Simulation summary

Compound  Functional  PBEsol orientation-averaged coefficient of linear thermal expansion α at 300 K in the full quasiharmonic approximation [ppm/K]  PBEsol thermal expansion mode cancellation ratio −α_neg/α_pos at 300 K [%]
rock-salt PrBi  DFT-PBEsol  11.6  1